| Formula | Space group | Method | Result |
|---|---|---|---|
| tetragonal BaNi2Bi2 | I4/mmm | HSE06 hybrid DFT | calculated energy band gap 0.00 eV |
| YZrNi4 | F-43m | r2SCAN meta-GGA | Vzz(Y) 0.00 ×10²¹ V/m²; Vzz(Zr) 0.00 ×10²¹ V/m²; Vzz(Ni) -3.03 ×10²¹ V/m²; (Vxx − Vyy)/Vzz at the Ni site 0.00; magnitude of CQ(Ni) 11.9 MHz; highest Ni NQR frequency 5.94 MHz |
| hexagonal Ti4GaSiC2 | P-6m2 | r2SCAN meta-GGA | B0 162 GPa |
| K2ThGeTe4 | P2/m | r2SCAN+rVV10 | m*_DOS (electrons) 1.5 mₑ; CB effective density of states at 300 K 4.5e+19 cm^-3; spacing of the two lowest CBs 0.50 eV; hole effective mass mp* 1.3 mₑ; hole DOS effective mass 4.8 mₑ; valence-band effective DOS at 300 K 2.6e+20 cm^-3 |
| tetragonal La2Ir4CuGa3 | P-4m2 | r2SCAN meta-GGA | closest Ir–Ga contact distance 2.48 Å; closest Ir–Cu contact distance 2.54 Å; closest La–Ir contact distance 3.23 Å |
| orthorhombic SrMgRh | Pnma | r2SCAN meta-GGA | E_form -0.30 eV per atom |
| monoclinic TlPdInF6 | C2 | r2SCAN meta-GGA | E_form -2.08 eV per atom |
| monoclinic La3Cu4Ag2 | C2/m | r2SCAN meta-GGA | partial DOS of La 5d states at EF per eV and La atom 1.05; partial DOS of La 4f states at EF per eV and La atom 0.13; partial DOS of Cu 3d states at EF per eV and Cu atom 0.065; partial DOS of Ag 4d states at EF per eV and Ag atom 0.037 |